First-principles data

When a neutral W vacancy (site 1 of 2) in TaW2SnS8 [P3m1] (36-atom cell) is calculated with r²SCAN+SOC, the DOS within ~0.4 eV of E$_{F}$ is 0.220 states/eV per atom.

We ran HSE on a neutral vacant Se site ($\mathrm{Va_{Se}}$) in a sheet of Nb$_{2}$CSSe (35-atom host supercell) and found that its DOS within ~0.4 eV of E$_{F}$ is 0.235 states/eV per atom.